r²SCAN gives La8RuAu2 (C2/m) a formation energy per atom of -0.40 eV per atom.
r2SCAN+U gives orthorhombic AgCrF4 (Cmmm, no. 65) a formation energy per atom of -2.38 eV per atom.
r²SCAN gives tetragonal RhZn3 (I4/mmm, no. 139) a formation energy per atom of -0.39 eV per atom.
r²SCAN predicts that HfZr5 (P6/mmm) has a formation energy per atom of -0.01 eV per atom.
r²SCAN gives monoclinic Ba3Ag4In4 (C2/m, no. 12) a formation energy per atom of -0.39 eV per atom.
r²SCAN gives orthorhombic Ag4BrClF2 (Pmmn, no. 59) a formation energy per atom of -0.82 eV per atom.
r²SCAN predicts that orthorhombic CrPN3 (Amm2, no. 38) has a formation energy per atom of -0.41 eV per atom.
r²SCAN predicts that ScPd14Au (P4/mmm) has a formation energy per atom of -0.24 eV per atom.
r²SCAN predicts that monoclinic Mg2Pd8Sn (C2/m, no. 12) has a formation energy per atom of -0.49 eV per atom.
r²SCAN gives tetragonal Mg2NbRh5B2 (P4/mbm, no. 127) a formation energy per atom of -0.57 eV per atom.
r²SCAN gives orthorhombic CaAu2Zn (Pnma, no. 62) a formation energy per atom of -0.64 eV per atom.
r2SCAN+rVV10 predicts that tetragonal Rb2MgBr4 (I4/mmm, no. 139) has a formation energy per atom of -1.88 eV per atom.
r²SCAN gives tetragonal La5Ir2AuIn2 (P4/mbm, no. 127) a formation energy per atom of -0.74 eV per atom.
r²SCAN gives rhombohedral Rb2PbBe2F8 (R-3m, no. 166) a formation energy per atom of -3.20 eV per atom.
r²SCAN predicts that hexagonal La10In3Te3 (P-62m, no. 189) has a formation energy per atom of -0.92 eV per atom.
r2SCAN+rVV10 gives tetragonal Sr2Ca4Bi3O2 (I4/mmm, no. 139) a formation energy per atom of -1.81 eV per atom.
r²SCAN predicts that TiB (Cmcm) has a formation energy per atom of -0.89 eV per atom. In experiments on TiB (Pnma), the formation enthalpy is -167.2 kJ/mol (SHS calorimetry).
r²SCAN gives monoclinic LaRh2As2 (C2/m, no. 12) a formation energy per atom of -1.01 eV per atom.
r²SCAN predicts that orthorhombic La2Pt3Au4 (Fmmm, no. 69) has a formation energy per atom of -0.84 eV per atom.
r²SCAN gives Li15(NH)7(NH2) (Pc) a formation energy per atom of -0.57 eV per atom.
r2SCAN+rVV10 predicts that monoclinic C14H14S2 (P2_1/c, no. 14) has a formation energy per atom of -0.01 eV per atom.
r2SCAN+rVV10 gives monoclinic FeTa2S6 (C2/m, no. 12) a formation energy per atom of -0.94 eV per atom.
r²SCAN predicts that orthorhombic ordered BaIn0.75Al0.25 (Pmm2, no. 25) has a formation energy per atom of -0.46 eV per atom.
r2SCAN+rVV10 gives C12H10Br2N2Zn (P-1) a formation energy per atom of -0.11 eV per atom.
r2SCAN+rVV10 gives monoclinic Rb6AuH2Cl3 (C2/m, no. 12) a formation energy per atom of -1.23 eV per atom.
r2SCAN+rVV10 gives monoclinic TiCl4 (P2_1/c, no. 14) a formation energy per atom of -1.89 eV per atom.
r²SCAN gives monoclinic YMg3Sn6 (P2_1/m, no. 11) a formation energy per atom of -0.17 eV per atom.
r²SCAN gives Ra2PdO4 (I4/mmm) a formation energy per atom of -1.85 eV per atom.
r²SCAN gives trigonal Sr3MgRe2N6 (P-3m1, no. 164) a formation energy per atom of -0.88 eV per atom.
r²SCAN gives Y3Mg3IrPtCu (P-6) a formation energy per atom of -0.65 eV per atom.
r²SCAN gives cubic Sc3ZnN (Pm-3m, no. 221) a formation energy per atom of -1.10 eV per atom.
r²SCAN gives rhombohedral Sc4Ga3 (R-3, no. 148) a formation energy per atom of -0.58 eV per atom.